Computed values

r²SCAN gives silicon on the carbon sublattice at the C-core Lomer dislocation in SiC (space group F$\bar{4}$3m) (Burgers vector 1/2⟨110⟩, line along ⟨110⟩, glide plane (001), core structure: 5/7 ring, one defect per 12.3 Å of line) (remark: the crystal between the cell's cores is strongly sheared) a distance from Si to its nearest atom (at the core, charge 0) of 2.19 Å, a Löwdin charge of Si (at the core, charge 0) of -0.13 e, a distance of its best site from the core's centre (charge 0) of 4.3 Å and an excess Voronoi volume of its best site in the clean core (charge 0) of 10.1 %.
r²SCAN gives an O atom (bonded to 2 In and 1 Ga; to 3 In and 1 Ga without the defect; 3.31 Å from the defect) at an O vacancy holding two H (charge +2; as one H on metal and a hydroxyl; the missing O was bonded to 1 In and 2 Ga; nearest metals Ga at 1.8 Å, Ga at 2.0 Å, In at 2.6 Å, In at 3.3 Å and In at 3.3 Å) in amorphous In-Ga oxide (In:Ga = 2:1) (remark: not checked against measurements; a learned potential made the glass; includes a lasting rearrangement of the glass; without the cell's charged background, about 0.2 eV higher per unit of positive charge; with the core hole its sign may differ) an initial-state O 1s binding-energy shift (relative to its element's mean in the defect-free film) of 0.47 eV and an initial-state O 1s binding-energy shift (relative to the same atom without the defect) of 0.13 eV.
r2SCAN+rVV10 gives an antiparallel bilayer of Bi2Te3 in AbCaB BaCbA stacking (stacking order: bottom → top, anions: uppercase) (remark: not checked against measurements) an energy relative to AbCaB CbAcB stacking of 132.11 meV per unit cell and an interlayer spacing between the facing atomic planes of 4.031 Å.
HISS predicts that interstitial H near the interface of amorphous Al2O3 on SnO(001) (0.0 Å into the SnO from interface 1, bonded to 1 O at charge +1, bonded to 1 Sn at charge -1, Fermi level at the VBM of SnO, against H2 molecules) (remark: one site in one model; not checked against measurements) has a formation energy (charge -1) of 1.20 eV.
LAK on r2SCAN geometries gives a Zn atom (with a share of the trapped electrons; neighbours O at 2.05, 2.14 and 2.26 Å; nearest metal Zn at 2.42 Å; 4.21 Å from the defect) at an O vacancy holding one H (charge -1; as H on metal; the missing O was bonded to 1 Ga and 2 Zn; nearest metals Ga at 1.7 Å, Zn at 2.0 Å, Zn at 2.3 Å, Zn at 2.8 Å and Ga at 3.6 Å) in amorphous Ga-Zn mixed oxide with a molar Ga-to-Zn ratio of 1:1 (remark: such values missed their lab check; a learned potential made the glass; it may ionize in a larger cell; metals trap two of the electrons) a quadrupole coupling C_Q of ⁶⁷Zn of 26.6 MHz and a field-gradient asymmetry η of 0.72.
HSE06 predicts that tetragonal P42/nmc ZrO$_2$ in which N replaces 1.56% and Cl replaces 1.56% of the anions (Zr$_{32}$O$_{62}$NCl periodic cell, no epitaxial constraint, relaxed lattice) (remark: not checked against measurements; the tetragonal cell is distorted, and is tetragonal only on average) has a mean optical permittivity of 4.74.
LC-ωPBE-D3(BJ)/SMD//B3LYP-D4 predicts that aq. HO$_2$⁻ oxidation of SiF$_3$-SiH$_2$SiH$_3$ (Si-Si bond, Si cluster model) (with 3 extra water molecules treated explicitly, 1 mol L⁻¹ etchant, oxidation via a multistep mechanism) (remark: this method missed its lab check; no saddle was found, so a constrained structure stands in for it) has a Gibbs energy of the first transition state relative to the separated reactants (Si-O forms and H transfer, 25 °C) of 19.6 kJ/mol.
r²SCAN predicts that an O atom (bonded to 2 In and 1 Zn; 2.89 Å from the defect) at an O vacancy holding one H (charge +1; as H on metal; the missing O was bonded to 4 In; nearest metals In at 1.9 Å, In at 2.4 Å, In at 2.4 Å, In at 2.8 Å and Zn at 3.5 Å) in amorphous In-Zn mixed oxide with a molar In-to-Zn ratio of 2:1 (remark: such values missed their lab check; a learned potential made the glass) has a quadrupole coupling C_Q of ¹⁷O of 5.36 MHz and a field-gradient asymmetry η of 0.64.
r2SCAN+rVV10 gives one adsorbed Mn atom on a (111)-oriented Ir substrate compressed by 3% along both in-plane directions a distance to the nearest Ir atom (at its lowest site) of 2.53 Å, a height above the clean surface's outermost atom (at its lowest site) of 2.04 Å, a Bader charge (at its lowest site) of 0.84 e, a magnitude of its Hirshfeld spin moment (at its lowest site) of 4.44 μB and an energy in the hcp hollow less that in the fcc hollow of -0.018 eV.
r²SCAN predicts that an O atom (bonded to 2 Ga and 1 Zn; 3.91 Å from the defect) at an O vacancy (charge +2; the missing O was bonded to 2 In, 1 Ga and 1 Zn; nearest metals In at 2.3 Å, In at 2.5 Å, Ga at 2.5 Å, Zn at 2.5 Å and In at 3.3 Å) in amorphous indium gallium zinc oxide with an atomic ratio of In:Ga:Zn = 1:2:1 (remark: such values missed their lab check; a learned potential made the glass) has a quadrupole coupling C_Q of ¹⁷O of 4.98 MHz and a field-gradient asymmetry η of 0.41.
r2SCAN+rVV10 predicts that Ge(110) terminated with 1 ML H (one per top Ge atom) and loaded with 1.5 HCl/nm² (1.36 nm² slab cell) (remark: a rebuilt layer, which a real surface needn't reach; from a provisional projection) has a mean ICOHP of the intact back bonds to Ge before the modification (surface Ge bonded to 1 Cl of the added atoms) of -5.32 eV and a mean ICOHP of the intact back bonds to Ge after the modification (surface Ge bonded to 1 Cl of the added atoms) of -5.36 eV.
optB88-vdW//rev-vdW-DF2 predicts that the reaction (CH3)2NNH2* → N(CH3)2* + NH2* on Ru(0001) precovered with 1.3 cod per nm² (1.59 nm² cell, cod: 1,5-cyclooctadiene) (remark: the same calculation in rev-vdW-DF2 missed its lab check on clean surfaces' barriers; the clean surface's cell may differ in width) has an energy of the transition state less that on the clean surface, both relative to the gas of 0.28 eV.
HSE06 + transition-state theory with a kT/h prefactor predicts that a Si DB (back bonds: 2 Ge, 1 Si) near the HfO$_2$/SiO$_2$/Si$_{0.75}$Ge$_{0.25}$(001) interface (Si$_{0.75}$Ge$_{0.25}$ pseudomorphic to Si) (0.6 Å into the Si0.75Ge0.25 from interface 4, the lower (001) face of Si0.75Ge0.25 against SiO2, total charge +1, reaction: Si-H → H in one of that atom's back bonds) (remark: one path at one site in one model; a carrier stays in the bands, so the reacting atoms have another charge; this method missed its lab check) has a log10 of the zero-point-corrected forward rate per second (at 125 °C) of -6.1, a log10 of the zero-point-corrected forward rate per second (at 400 °C) of 1.9, a log10 of the zero-point-corrected reverse rate per second (at 125 °C) of 10.2 and a log10 of the zero-point-corrected reverse rate per second (at 400 °C) of 11.5.
LAK on r2SCAN geometries predicts that a Zn atom (bonded to 4 O at 1.95 to 2.01 Å) in amorphous In-Zn mixed oxide with a molar In-to-Zn ratio of 1:5 (pristine structure from quench run 3) (remark: such values missed their lab check; a learned potential made the glass) has a quadrupole coupling C_Q of ⁶⁷Zn of 20.2 MHz.
r²SCAN predicts that interstitial silver diffusion in AlV$_2$C (space group P6$_3$/mmc) (remark: not checked against measurements) has a migration barrier (within the (001) plane) of 0.31 eV, a upper bound on the migration barrier (in all three dimensions) of 7.94 eV and a solution energy at the highest saddle (against bulk Ag) of 4.28 eV.
r²SCAN gives the point defect Nb$_{\mathrm{Ti}}$ in rock-salt TiC (space group Fm$\bar{3}$m) (remark: not checked against measurements) an isotropic principal value of the elastic dipole (positive if it expands the crystal) of 4.0 eV.